compound; symmetry; system; theory; computed band gap [eV]
Bi3 Cu1 O6(110) slab; P2/m; thickness t = 9.5 Å; vdW-DF2; 0.31
CuAl8; I4/mmm; (100) surface, 8.4 Å film; HISS; 0.00
Ge2 Nb2 Ni1(100) slab; C2/m; thickness t = 17.1 Å; HSE06; 0.00
Nb1 S1 Se3 W1; Pmn21; 2D sheet, N = 4 layers; r2SCAN; 0.00
Al2 Ni1 Y1; Cmcm; -; PBEsol+DMFT; 0.00
In2GaAl2Sb5; I-4m2; -; r2SCAN; 0.65
Co1 Fe2 Mn2(010) slab; Fmmm; thickness t = 3.9 Å; WC; 0.00
ordered PbCdSn2Te3.5S0.5; Cm; -; HSE06; 0.00